Computed values

crystal	space group	system	method	result
tetragonal V₅Mo₂	I4/mmm, tetragonal	under 5 GPa pressure	HSE03	DOS within ~0.2 eV of E_F 0.986 states/eV per atom
trigonal ZrTi₂S₃Se₃	P3m1, trigonal	-	optB88-vdW	DOS within ~0.2 eV of E_F 0.169 states/eV per atom
tetragonal HfNbO₄	I-4m2, tetragonal	-	PBEsol	DOS within ~0.2 eV of E_F 0.807 states/eV per atom; isotropically averaged Drude plasma energy 2.120 eV; in-plane Drude plasma frequency 2.557 eV; intraband plasma frequency ω_p (E ∥ c) 0.635 eV; bulk resistivity × MFP, directional mean 15.97 10⁻¹⁶ Ω m²; bulk resistivity × MFP, basal plane 11.18 10⁻¹⁶ Ω m²
orthorhombic Ti₃InC	Cmmm, orthorhombic	lattice parameters set to Ti₃InN values	r2SCAN+D3(BJ)	DOS within ~0.2 eV of E_F 0.507 states/eV per atom
tetragonal AgAl	P4mm, tetragonal	-	mBEEF	DOS within ~0.2 eV of E_F 0.319 states/eV per atom
tetragonal Ga₄Si	I4/m, tetragonal	-	PBEsol	DOS within ~0.2 eV of E_F 0.392 states/eV per atom; isotropically averaged Drude plasma energy 12.19 eV; in-plane Drude plasma frequency 12.54 eV; intraband plasma frequency ω_p (E ∥ c) 11.47 eV; bulk resistivity × MFP, directional mean 5.344 10⁻¹⁶ Ω m²; bulk resistivity × MFP, basal plane 5.071 10⁻¹⁶ Ω m²
trigonal HfTa₂W₃	P-3m1, trigonal	lattice parameters set to TiTa₂W₃ values	r2SCAN	DOS within ~0.2 eV of E_F 0.914 states/eV per atom; isotropically averaged Drude plasma energy 6.416 eV; in-plane Drude plasma frequency 6.638 eV; intraband plasma frequency ω_p (E ∥ c) 5.948 eV; bulk resistivity × MFP, directional mean 7.158 10⁻¹⁶ Ω m²; bulk resistivity × MFP, basal plane 6.768 10⁻¹⁶ Ω m²
cubic LaYCd₂	Fm-3m, cubic	-	MS-B86bl	DOS within ~0.2 eV of E_F 1.222 states/eV per atom; mean carrier speed at the Fermi energy 2.597 10⁵ m/s
Sc2CdGa3	P3m1	-	r2SCAN+SOC	DOS within ~0.2 eV of E_F 0.409 states/eV per atom
trigonal In₃NPAs	P3m1, trigonal	under 2 GPa pressure	r2SCAN	DOS within ~0.2 eV of E_F 0.096 states/eV per atom
cubic ScZrRhCu	F-43m, cubic	under 12 GPa pressure	r2SCAN	DOS within ~0.2 eV of E_F 0.651 states/eV per atom; mean carrier speed at the Fermi energy 4.379 10⁵ m/s
tetragonal CdHgSe₂	P4/mmm, tetragonal	-	HSE06	DOS within ~0.2 eV of E_F 0.246 states/eV per atom; mean carrier speed at the Fermi energy 5.364 10⁵ m/s